DFT results

* Cd4HgTe5 [R3m, no. 160]: Stillinger-Weber (force field) bulk modulus B 43 GPa
* HfTi2N2 [Immm, no. 71]: GGA-PBEsol bulk modulus B 214 GPa
* Pd3MgCu2 [P-3m1, no. 164]: GGA-PBEsol bulk modulus B 152 GPa
* CuSiSO2 [Pmc21]: HSE06+D3(BJ) (remark: doubtful) bulk modulus B 44 GPa
* Ti2N [P-3m1, no. 164]: PET-OMat-S (machine-learned potential) (remark: doubtful: the cell is unstable against strain in DFT) bulk modulus B 162 GPa
* Hg2AgAlTe4 [I-42m, no. 121]: r²SCAN bulk modulus B 43 GPa
* ZrTiCl6 [Fm-3m]: GGA-PBEsol (remark: not the ground state) bulk modulus B 41 GPa
* TlTaF6 [R-3m, no. 166]: SevenNet-l3i5 (machine-learned potential) bulk modulus B 16 GPa
* VCrNi8 [P4/m, no. 83]: HSE bulk modulus B 234 GPa
* W2AlSb3 [P-4m2]: MACE-MPA-0 (machine-learned potential) (remark: doubtful: the cell is unstable against strain in DFT) bulk modulus B 145 GPa
* In2B2NSb3 [P3m1]: HSE bulk modulus B 48 GPa
* SrYGa4 [I-4m2]: HSE bulk modulus B 62 GPa
* CdHgSTe [Pm, no. 6]: PET-OMat-S (machine-learned potential) bulk modulus B 41 GPa
* anatase TiO2: r²SCAN bulk modulus B 197 GPa; vs observed: bulk modulus 179 GPa (anatase, K' refined as 4.5, high-pressure X-ray diffraction)
* TiV3C2P2 [P3m1, no. 156]: HSE bulk modulus B 244 GPa
* SiCO4 [C2221, no. 20]: PET-OMAD-S (machine-learned potential) bulk modulus B 55 GPa